Simulation summary

[HSE] RbK2NbO4 in I-42m, (100) surface, 11.8 Å film: calculated direct band gap = 4.420 eV
[HSE] HfAgCuIn (110) surface in F-43m, no. 216, 6.9 Å thick film: WF = 4.46 eV
[HSE] Sr3Al2O6 in I4/mmm: a-axis lattice constant = 3.744 Å, cell parameter along the c axis = 20.16 Å
[GGA-PBEsol] La3Si2CO9F3 in Amm2, no. 38: effective mass of electrons = 0.73 m_e
[r²SCAN] Ti3Se in Cmcm, no. 63: ΔHf = -0.71 eV atom⁻¹
[r²SCAN] CaAu2Ge2 in Fmmm, no. 69: density of states within about 0.4 eV of the Fermi energy = 0.292 states/eV per atom
[HISS+SOC] LuInO3 in Pnma, (001) surface, 10.8 Å film: calculated direct band gap = 3.895 eV
[HSE] Na2Ga2GeS6 in Fdd2, Si substituting for Ge, 1 in 4: ΔE_sub = -1.05 eV
[GGA-PBEsol] Pt5PdGe2Si in Amm2, (010) surface, 17.1 Å film: WF = 5.05 eV
[GGA-PBEsol] ordered Rb0.5Li0.5Cl in P4/nmm, no. 129: ΔHf = -1.94 eV atom⁻¹
[optB88-vdW] Ti3Ru2Au in P4/mmm, no. 123: density of states within about 0.4 eV of the Fermi energy = 0.798 states/eV per atom
[r²SCAN] Ta5Sb4 in I4/m, no. 87: ΔHf = -0.20 eV atom⁻¹
[GGA-PBEsol] ordered Zr2.5Ti1.5PdAu in Imm2, no. 44: density of states within about 0.4 eV of the Fermi energy = 0.757 states/eV per atom, Hill shear modulus = 40.26 GPa, aggregate Young's modulus Y (VRH) = 110.0 GPa, Γ-point frequency of the computational cell's topmost phonon branch = 254.7 cm-1, alloy formation enthalpy from the P4/mmm parent compounds Zr4PdAu and Ti4PdAu = 34.82 meV atom⁻¹, polycrystalline Poisson's ratio ν (Hill average) = 0.366
[r²SCAN] MgMnAu2 (110) surface in Fm-3m, no. 225, 4.5 Å thick film: magnetic moment per atom = 1.13 μB/atom
[SG4] Ti6TaAlC4 in P-6m2, no. 187, neutral hydrogen in an interstitial position, 48-atom cell, chemical potentials of the pure elements (remark: doubtful: it includes the strain energy of another functional's geometry): energy of formation = -0.79 eV
[GFN1-xTB (tight binding)] WC-type ZrSe in P-6m2, neutral Se-on-Zr antisite, 54-atom cell (remark: doubtful): density of states within about 0.4 eV of the Fermi energy = 2.804 states/eV per atom